According to rev-vdW-DF2, the reaction Co(Me-amd)2(g) + 8 H2O(g) → Co(s) + 4 CO2(g) + 4 HCN(g) + 15 H2(g) (Me-amd: N,N'-dimethylacetamidinate) (remark: this method missed its lab check, putting depositions too far uphill) has a ΔE_rxn (electronic) of 10.13 eV, a reaction Gibbs energy at 200 °C with all gaseous species at partial pressures of 1 bar of -1.03 eV, a reaction Gibbs energy at 300 °C with all gaseous species at partial pressures of 1 bar of -2.71 eV and a reaction Gibbs energy at 400 °C with all gaseous species at partial pressures of 1 bar of -4.43 eV.
According to RPBE//rev-vdW-DF2, the reaction 2 Ni(iPr-dad)2(g) + 3 Al(CH3)3(g) → Ni2Al3(s) + 11 CH3CCH(g) + 8 HCN(g) + 39/2 H2(g) (iPr-dad: 1,4-diisopropyl-1,4-diazabutadiene) (remark: this method missed its lab check, putting depositions too far uphill) has a ΔE_rxn (electronic) of 31.96 eV, a reaction Gibbs energy at 200 °C with all gaseous species at partial pressures of 1 bar of 3.78 eV, a reaction Gibbs energy at 300 °C with all gaseous species at partial pressures of 1 bar of -1.00 eV and a reaction Gibbs energy at 400 °C with all gaseous species at partial pressures of 1 bar of -5.82 eV.
At the r2SCAN+rVV10//rev-vdW-DF2 level, the reaction Ti(CH3)2Cp2(g) + 3/2 SiH3Cl(g) → TiSi(s) + 16/7 CpH(g) + 1/2 SiHCl3(g) + 2 H2(g) + 4/7 CH4(g) (remark: this method missed its lab check, putting depositions too far uphill) shows a ΔE_rxn (electronic) of 0.80 eV, a reaction Gibbs energy at 200 °C with all gaseous species at partial pressures of 1 bar of -1.07 eV, a reaction Gibbs energy at 300 °C with all gaseous species at partial pressures of 1 bar of -1.43 eV and a reaction Gibbs energy at 400 °C with all gaseous species at partial pressures of 1 bar of -1.78 eV.
At the rev-vdW-DF2 level, the reaction of gaseous Mo(C6H6)2 with 2 SiH3CH3(g) to give solid MoSi2, 7 C2H2(g) and 5 H2(g) (remark: this method missed its lab check, putting depositions too far uphill) shows a ΔE_rxn (electronic) of 15.03 eV, a reaction Gibbs energy at 200 °C with all gaseous species at partial pressures of 1 bar of 7.64 eV, a reaction Gibbs energy at 300 °C with all gaseous species at partial pressures of 1 bar of 6.32 eV and a reaction Gibbs energy at 400 °C with all gaseous species at partial pressures of 1 bar of 4.98 eV.
At the r2SCAN+rVV10//rev-vdW-DF2 level, the reaction Ni(Me-amd)2(g) + H2(g) → Ni(s) + 4 HCN(g) + 4 CH4(g) (Me-amd: N,N'-dimethylacetamidinate) (remark: this method missed its lab check, putting depositions too far uphill) shows a ΔE_rxn (electronic) of 2.65 eV, a reaction Gibbs energy at 200 °C with all gaseous species at partial pressures of 1 bar of -2.04 eV, a reaction Gibbs energy at 300 °C with all gaseous species at partial pressures of 1 bar of -2.93 eV and a reaction Gibbs energy at 400 °C with all gaseous species at partial pressures of 1 bar of -3.81 eV.
According to rev-vdW-DF2, the reaction Rh(acac)(cod)(g) → Rh(s) + cod(g) + 4/5 Hacac(g) + 3/10 C2H2(g) + 2/5 CO(g) (Hacac: acetylacetone (enol), acac: acetylacetonate, cod: 1,5-cyclooctadiene) (remark: this method missed its lab check, putting depositions too far uphill) has a ΔE_rxn (electronic) of 1.33 eV, a reaction Gibbs energy at 200 °C with all gaseous species at partial pressures of 1 bar of -0.09 eV, a reaction Gibbs energy at 300 °C with all gaseous species at partial pressures of 1 bar of -0.37 eV and a reaction Gibbs energy at 400 °C with all gaseous species at partial pressures of 1 bar of -0.64 eV.
According to optB88-vdW//rev-vdW-DF2, the reaction Co(tmeda)Cl2(g) + 3 Al(CH3)3(g) → CoAl(s) + 2 AlCl(g) + 13/2 C2H4(g) + 2 HCN(g) + 15/2 H2(g) (tmeda: tetramethylethylenediamine) (remark: this method missed its lab check, putting depositions too far uphill) has a ΔE_rxn (electronic) of 10.13 eV, a reaction Gibbs energy at 200 °C with all gaseous species at partial pressures of 1 bar of -0.20 eV, a reaction Gibbs energy at 300 °C with all gaseous species at partial pressures of 1 bar of -1.97 eV and a reaction Gibbs energy at 400 °C with all gaseous species at partial pressures of 1 bar of -3.75 eV.
At the RPBE//rev-vdW-DF2 level, the reaction 6 AlH3(N(CH3)3)(g) + RuO4(g) → RuAl6(s) + 6 N(CH3)3(g) + 5 H2(g) + 4 H2O(g) (remark: this method missed its lab check, putting depositions too far uphill) shows a ΔE_rxn (electronic) of -9.44 eV, a reaction Gibbs energy at 200 °C with all gaseous species at partial pressures of 1 bar of -13.87 eV, a reaction Gibbs energy at 300 °C with all gaseous species at partial pressures of 1 bar of -14.87 eV and a reaction Gibbs energy at 400 °C with all gaseous species at partial pressures of 1 bar of -15.87 eV.
At the optB88-vdW//rev-vdW-DF2 level, the reaction 1/2 [Cu(Me-amd)]2(g) + 1/2 chd(g) → Cu(s) + HMe-amd(g) + 1/2 C6H6(g) (HMe-amd: N,N'-dimethylacetamidine, Me-amd: N,N'-dimethylacetamidinate, chd: 1,3-cyclohexadiene) (remark: this method missed its lab check, putting depositions too far uphill) shows a ΔE_rxn (electronic) of -0.74 eV, a reaction Gibbs energy at 200 °C with all gaseous species at partial pressures of 1 bar of -1.17 eV, a reaction Gibbs energy at 300 °C with all gaseous species at partial pressures of 1 bar of -1.26 eV and a reaction Gibbs energy at 400 °C with all gaseous species at partial pressures of 1 bar of -1.35 eV.
According to RPBE//rev-vdW-DF2, the reaction 2 MoOCl4(g) + 3 SiH4(g) → Mo(s) + MoO2Cl2(g) + 3 SiCl2(g) + 6 H2(g) (remark: this method missed its lab check, putting depositions too far uphill) has a ΔE_rxn (electronic) of 0.37 eV, a reaction Gibbs energy at 200 °C with all gaseous species at partial pressures of 1 bar of -3.17 eV, a reaction Gibbs energy at 300 °C with all gaseous species at partial pressures of 1 bar of -3.84 eV and a reaction Gibbs energy at 400 °C with all gaseous species at partial pressures of 1 bar of -4.52 eV.
According to rev-vdW-DF2, the reaction W((CH3)3CN)2(N(CH3)2)2(g) + 5/2 SiH3Cl(g) → WSi2(s) + 2 CH3C(CH2)CH3(g) + 2 CH3NCH2(g) + 1/2 SiCl2(g) + 2 H2(g) + 3/2 HCl(g) + 2 NH3(g) (remark: this method missed its lab check, putting depositions too far uphill) has a ΔE_rxn (electronic) of 3.13 eV, a reaction Gibbs energy at 200 °C with all gaseous species at partial pressures of 1 bar of -1.57 eV, a reaction Gibbs energy at 300 °C with all gaseous species at partial pressures of 1 bar of -2.48 eV and a reaction Gibbs energy at 400 °C with all gaseous species at partial pressures of 1 bar of -3.40 eV.
According to r2SCAN+rVV10//rev-vdW-DF2, the reaction 7/3 Al(C2H5)3(g) + RuCl4(g) → RuAl(s) + 4/3 AlCl3(g) + 7 C2H4(g) + 7/2 H2(g) (remark: this method missed its lab check, putting depositions too far uphill) has a ΔE_rxn (electronic) of -0.50 eV, a reaction Gibbs energy at 200 °C with all gaseous species at partial pressures of 1 bar of -6.59 eV, a reaction Gibbs energy at 300 °C with all gaseous species at partial pressures of 1 bar of -7.66 eV and a reaction Gibbs energy at 400 °C with all gaseous species at partial pressures of 1 bar of -8.71 eV.
At the optB88-vdW//rev-vdW-DF2 level, the reaction 9 W(s) + WH2Cp2(g) → 10 WC(s) + 6 H2(g) (remark: this method missed its lab check, putting depositions too far uphill) shows a ΔE_rxn (electronic) of -6.27 eV, a reaction Gibbs energy at 200 °C with all gaseous species at partial pressures of 1 bar of -9.92 eV, a reaction Gibbs energy at 300 °C with all gaseous species at partial pressures of 1 bar of -10.41 eV and a reaction Gibbs energy at 400 °C with all gaseous species at partial pressures of 1 bar of -10.90 eV.
At the r2SCAN+rVV10//rev-vdW-DF2 level, the reaction 31 Ni(acac)2(g) + 12 SiHCl3(g) + 43 H2(g) → Ni31Si12(s) + 62 CH2CCHCCH(g) + 36 HCl(g) + 124 H2O(g) (acac: acetylacetonate) (remark: this method missed its lab check, putting depositions too far uphill) shows a ΔE_rxn (electronic) of 264.08 eV, a reaction Gibbs energy at 200 °C with all gaseous species at partial pressures of 1 bar of 138.61 eV, a reaction Gibbs energy at 300 °C with all gaseous species at partial pressures of 1 bar of 114.09 eV and a reaction Gibbs energy at 400 °C with all gaseous species at partial pressures of 1 bar of 89.82 eV.
According to rev-vdW-DF2, Pt(CH3)2(CO)2(g) + 2 NH3(g) → Pt(s) + 2 HCN(g) + 2 CO(g) + 5 H2(g) (remark: this method missed its lab check, putting depositions too far uphill) has a ΔE_rxn (electronic) of 5.64 eV, a reaction Gibbs energy at 200 °C with all gaseous species at partial pressures of 1 bar of 0.95 eV, a reaction Gibbs energy at 300 °C with all gaseous species at partial pressures of 1 bar of 0.21 eV and a reaction Gibbs energy at 400 °C with all gaseous species at partial pressures of 1 bar of -0.54 eV.
According to optB88-vdW//rev-vdW-DF2, the reaction Ir(acac)3(g) + 3/4 CH3OH(g) → Ir(s) + 3 Hacac(g) + 3/4 CO(g) (Hacac: acetylacetone (enol), acac: acetylacetonate) (remark: this method missed its lab check, putting depositions too far uphill) has a ΔE_rxn (electronic) of 0.11 eV, a reaction Gibbs energy at 200 °C with all gaseous species at partial pressures of 1 bar of -1.86 eV, a reaction Gibbs energy at 300 °C with all gaseous species at partial pressures of 1 bar of -2.22 eV and a reaction Gibbs energy at 400 °C with all gaseous species at partial pressures of 1 bar of -2.58 eV.
At the RPBE//rev-vdW-DF2 level, the reaction Ti(N(CH3)2)2Cl2(g) + 3/2 N2H4(g) → TiN(s) + 2 CH3NCH2(g) + 2 HCl(g) + 2 NH3(g) (remark: this method missed its lab check, putting depositions too far uphill) shows a ΔE_rxn (electronic) of 0.35 eV, a reaction Gibbs energy at 200 °C with all gaseous species at partial pressures of 1 bar of -2.35 eV, a reaction Gibbs energy at 300 °C with all gaseous species at partial pressures of 1 bar of -2.81 eV and a reaction Gibbs energy at 400 °C with all gaseous species at partial pressures of 1 bar of -3.28 eV.